Mg2GeSiO6 (Cc), +4.5% shear strain between [100] and [010] | RPBE | calculated smallest direct gap: 3.951 eV
monoclinic Ge2SiN4 (Pm) | PET-OMat-S (machine-learned potential) | volume per atom: 12.0 Å^3/atom
Al3Fe (Pm-3m) | PBE (remark: doubtful) | lattice parameter a: 3.802 Å | density: 4.132 g/cc | mean nearest-neighbor separation: 2.689 Å; vs experiment: Al3Fe (C2/m): density 3.896 g/cm³
monoclinic HfSSe (P21/m), uniaxial strain ε = -1.6% along [001] | PBE+D3(BJ) | energy difference ΔE with respect to the unstrained lattice: 2.382 meV atom⁻¹ | stress along the uniaxial loading direction (positive for tension): -2.006 GPa
Au4NCl (I-4m2) | r²SCAN | volume per atom: 18.6 Å^3/atom
rhombohedral CdZnSe2 (R3m) | Stillinger-Weber (force field) (remark: without LO-TO splitting) | maximum zone-center phonon frequency (no LO-TO splitting): 318 1/cm
trigonal ScInN2 (P-3m1) | PBE | calculated VBM–CBM gap: 0.73 eV
NbSSe (P-6m2), P-6m2 order with 35% unlike pairs | PET-OMat-S (machine-learned potential) (remark: doubtful: it includes the strain energy of another functional's geometry) | E − E(P3m1 ordering): 0.254 meV atom⁻¹
L10 NiFe (P4/mmm), +1% biaxial strain in the (001) plane | EAM (force field) | energy difference ΔE with respect to the unstrained lattice: 0.987 meV atom⁻¹ | mean biaxial stress (tension positive): 1.455 GPa
orthorhombic Ba2CaAs2 (Cmc21) | revPBE | calculated smallest direct gap: 1.067 eV
SnAsF (F-43m), at 6 GPa | r²SCANh (remark: doubtful: the run may have ended in a false, metastable or unconverged electronic or spin state) | calculated VBM–CBM gap: 0.26 eV
hexagonal iron monoantimonide (P63/mmc) | PBE (remark: not the ground state) | mean density of states in a window of roughly ±0.2 eV centred on EF: 0.967 states/eV per atom | spin polarization near the Fermi level: -44.40 % | highest spin moment of any atom: 1.378 μB
monoclinic SnGe (C2/m), +1.5% isotropic strain within the (001) plane | PBEsol (remark: without LO-TO splitting) | maximum zone-center phonon frequency (no LO-TO splitting): 159 1/cm
ScYOsMg (F-43m) | PBE | volume per atom: 20.4 Å^3/atom
Zn4Te2SSe (C2), C2 order | PBEsol | density: 5.407 g/cc | mean nearest-neighbor separation: 2.444 Å | lattice parameter a: 11.58 Å | lattice parameter b: 11.52 Å | cell length c: 9.137 Å | conventional unit-cell parameter β: 108.5 deg
Ga2TeSe, ultrathin sheet, -1% uniaxial strain along the shortest lattice vector | PET-OMat-S (machine-learned potential) (remark: without LO-TO splitting) | maximum zone-center phonon frequency (no LO-TO splitting): 280 1/cm